Computed values

r2SCAN gives an O atom (bonded to 3 Ga; 3.20 Å from the defect) at an O vacancy (charge +2; the missing O was bonded to 1 In, 1 Ga and 1 Zn; nearest metals Zn at 2.2 Å, In at 2.4 Å, Ga at 2.7 Å, Ga at 3.2 Å and Ga at 3.8 Å) in amorphous multicomponent oxide with In, Ga and Zn cations in a mole ratio of 1:4:1 (remark: such values missed their lab check; a learned potential made the glass) a nuclear quadrupole coupling constant C_Q of ¹⁷O of 6.15 MHz and a η (EFG) of 0.12.
HSE06 on r2SCAN geometries predicts that an O atom (bonded to 4 In; 3.11 Å from the defect) at interstitial H (charge +1; as a hydroxyl; nearest metals In at 2.6 Å, In at 2.7 Å, In at 2.8 Å, In at 2.9 Å and In at 3.1 Å) in amorphous In-Zn mixed oxide with a molar In-to-Zn ratio of 5:1 (remark: such values missed their lab check; a learned potential made the glass) has a nuclear quadrupole coupling constant C_Q of ¹⁷O of 1.21 MHz.
LAK on r2SCAN geometries gives an O atom (bonded to 4 In; to 3 In without the defect; 3.64 Å from the defect) at an O vacancy with one H 2.6 Å away (charge -1; as H on metal; the missing O was bonded to 4 In; the metals nearest to the vacant site are In at 1.8 Å, In at 2.1 Å, In at 2.3 Å, In at 3.0 Å and In at 3.9 Å) in In2O3 in the amorphous state (remark: such values missed their lab check; a learned potential made the glass; it may ionize in a larger cell; metals trap two of the electrons, and in HSE06 such forms are almost never as stable as charge +1) a nuclear quadrupole coupling constant C_Q of ¹⁷O of -2.80 MHz.
LAK on r2SCAN geometries predicts that an O atom (bonded to 1 In and 2 Ga at 1.87 to 2.17 Å) in amorphous In-Ga mixed oxide with a molar In-to-Ga ratio of 2:1 (defect-free, quenched sample 5) (remark: such values missed their lab check; a learned potential made the glass) has a nuclear quadrupole coupling constant C_Q of ¹⁷O of 4.89 MHz.
HSE06 on r2SCAN geometries gives an O atom (neighbours Ga at 1.86 Å (which has 5 O), Zn at 1.89 Å (5 O), Zn at 1.90 Å (4 O); 3.94 Å from the defect) at an O vacancy (charge +2; the missing O was bonded to 3 In and 1 Zn; nearest metals Zn at 2.0 Å, In at 2.2 Å, In at 2.6 Å, Zn at 2.8 Å and In at 3.2 Å) in amorphous multicomponent oxide with In, Ga and Zn cations in a mole ratio of 2:1:2 (remark: such values missed their lab check; a learned potential made the glass) a nuclear quadrupole coupling constant C_Q of ¹⁷O of 4.68 MHz and a η (EFG) of 0.32.
LAK on r2SCAN geometries gives an O atom (bonded to 1 Ga and 2 Zn; 2.90 Å from the defect) at an O vacancy holding two H (charge 0; as two H on metals; the missing O was bonded to 2 Ga and 1 Zn; nearest metals Ga at 1.7 Å, Ga at 1.9 Å, Zn at 2.0 Å, Ga at 3.0 Å and Ga at 3.2 Å) in amorphous Ga-Zn oxide (Ga:Zn = 5:1) (remark: such values missed their lab check; a learned potential made the glass) a nuclear quadrupole coupling constant C_Q of ¹⁷O of 4.80 MHz.
HSE06 on r2SCAN geometries predicts that an O atom (bonded to 2 In and 1 Ga; to 3 In and 1 Ga without the defect; 3.21 Å from the defect) at an O vacancy holding two H (charge +2; as one H on metal and a hydroxyl; the missing O was bonded to 2 Ga and 1 Zn; nearest metals Ga at 1.8 Å, Zn at 1.9 Å, Ga at 2.8 Å, Ga at 3.2 Å and In at 3.5 Å) in amorphous In-Ga-Zn oxide (In:Ga:Zn = 10:1:1) (remark: such values missed their lab check; a learned potential made the glass) has a nuclear quadrupole coupling constant C_Q of ¹⁷O of 4.72 MHz.
LAK on r2SCAN geometries gives an O atom (bonded to 2 Ga and 1 Zn; 3.73 Å from the defect) at an O vacancy (charge 0; the missing O was bonded to 2 Ga and 1 Zn; nearest metals Ga at 1.5 Å, Ga at 1.7 Å, Zn at 2.5 Å, Ga at 3.5 Å and Ga at 3.8 Å) in amorphous Ga-Zn mixed oxide with a molar Ga-to-Zn ratio of 1:1 (remark: such values missed their lab check; a learned potential made the glass) a nuclear quadrupole coupling constant C_Q of ¹⁷O of 6.13 MHz.
r2SCAN with semicore states gives an O atom (bonded to 1 In and 2 Ga at 1.86 to 2.11 Å) in amorphous In-Ga mixed oxide with a molar In-to-Ga ratio of 1:5 (defect-free, quenched sample 6) (remark: such values missed their lab check; a learned potential made the glass) a nuclear quadrupole coupling constant C_Q of ¹⁷O of 5.71 MHz.
LAK on r2SCAN geometries predicts that an O atom (bonded to 4 In; 3.66 Å from the defect) at interstitial H (charge +1; as a hydroxyl; nearest metals In at 2.6 Å, Ga at 2.7 Å, In at 2.7 Å, In at 2.8 Å and In at 2.8 Å) in amorphous multicomponent oxide with In, Ga and Zn cations in a mole ratio of 3:1:1 (remark: such values missed their lab check; a learned potential made the glass) has a nuclear quadrupole coupling constant C_Q of ¹⁷O of 3.83 MHz.
r2SCAN with semicore states predicts that an O atom (bonded to 3 Ga at 1.82 to 1.93 Å) (the 2nd highest in coupling of 3 such) in Ga2O3 in the amorphous state (defect-free, quenched sample 5) (remark: such values missed their lab check; a learned potential made the glass) has a nuclear quadrupole coupling constant C_Q of ¹⁷O of 5.37 MHz.
LAK on r2SCAN geometries gives an O atom (bonded to 2 In and 1 Ga at 1.84 to 2.16 Å) in amorphous multicomponent oxide with In, Ga and Zn cations in a mole ratio of 3:2:1 (defect-free, quenched sample 7) (remark: such values missed their lab check; a learned potential made the glass) a nuclear quadrupole coupling constant C_Q of ¹⁷O of 2.27 MHz.